Simulation summary

Crystal	Case	Functional	Remark	Mean radius R_1 of the first coordination shell of In [Å]	min. NN distance of In [Å]	Largest distance from In to a nearest neighbor [Å]	Displacement Δr of In relative to the host lattice site [Å]	Mean NN distance d_NN of the replaced atom (undoped host) [Å]
ZnO (P63mc) with In on 2.78% of the Zn sites (1.2×10²¹ cm⁻³)	periodic array of neutral dopants, at the undoped r2SCAN lattice, site symmetry 3m	DFT-r2SCAN	not checked against measurements	2.066	2.062	2.079	0.02	1.973